1. Cu₈Ni₃Pt₅ [C2/m, #12], Pd on the Pt site (Pd_{Pt}) (site 1 of 3), 1/15 substitution: HSE06 density of states within about 0.4 eV of the Fermi energy 0.364 states/eV per atom
2. In₃AuBa [I4mm, #107], neutral Au interstitial (Auᵢ), periodic cell with 25 atoms: WC density of states within about 0.4 eV of the Fermi energy 0.391 states/eV per atom
3. B2 FeSi, Sn on the Fe site (Sn_{Fe}), 6.25% Sn-doped: PBEsol density of states within about 0.4 eV of the Fermi energy 0.649 states/eV per atom, spin polarization near EF 12.18 %, net spin magnetisation per cell 1.214 μ_B, max. atomic spin moment ms 0.305 μ_B
4. Pt4PdCu4 [I4/mmm], neutral Cu vacancy, 27-atom cell: HISS density of states within about 0.4 eV of the Fermi energy 0.424 states/eV per atom
5. Rh₈Mo [I4/mmm, #139]: rev-vdW-DF2 density of states within about 0.4 eV of the Fermi energy 1.026 states/eV per atom
6. Al₃Rh [P6₃/mmc, #194], Ga on the Al site (Ga_{Al}) (3-fold site), 1/24 substitution: SG4 density of states within about 0.4 eV of the Fermi energy 0.230 states/eV per atom
7. Ru₂ZrBa₃O₉ [P6₃/mmc, #194], Sb on the Ru site (Sb_{Ru}), 1/4 substitution: PBEsol density of states within about 0.4 eV of the Fermi energy 0.411 states/eV per atom
8. ZrSnS3Te [P3m1], neutral Li interstitial, 24-atom cell: rVV10 density of states within about 0.4 eV of the Fermi energy 0.290 states/eV per atom
9. Ga₄NP₂As [P3m1, #156], neutral Ga interstitial (Gaᵢ), periodic cell with 32 atoms: r2SCAN+D3(BJ)-ATM density of states within about 0.4 eV of the Fermi energy 0.095 states/eV per atom
10. Pt₃PdY₆La₄ [P1, #1]: r2SCAN density of states within about 0.4 eV of the Fermi energy 1.114 states/eV per atom, formation energy referenced to the C2/m phases of La₂Y₃Pt₂ and La₂Y₃Pd₂ -0.475 meV per atom
11. Ni₂SbTe₃ [P3̄m1, #164], Ga on the Ni site (Ga_{Ni}) (next to 6 Te), 1/12 substitution: OFR2 density of states within about 0.4 eV of the Fermi energy 0.514 states/eV per atom
12. ζ-Ti₄N₃, S on the N site (S_{N}) (site 2 of 2), 1/12 substitution: HSE06 (remark: doubtful: the average over energy may be far from the value at the Fermi level itself, and can even change the other way) density of states within about 0.4 eV of the Fermi energy 0.338 states/eV per atom
13. Ca₃Sr₂Ba [P4/mmm, #123]: rev-vdW-DF2 density of states within about 0.4 eV of the Fermi energy 1.470 states/eV per atom
14. MoTiW₂Se₈ [Cm, #8]: r2SCAN+D3(BJ)-ATM density of states within about 0.4 eV of the Fermi energy 0.288 states/eV per atom
15. hcp Ru, As at a substitutional site (As_{Ru}), 1/36 substitution: r2SCAN density of states within about 0.4 eV of the Fermi energy 0.816 states/eV per atom
16. Ru2CoAl3 [P4/mmm], neutral Al vacancy (8-fold site), 24-atom cell: MS0 density of states within about 0.4 eV of the Fermi energy 0.753 states/eV per atom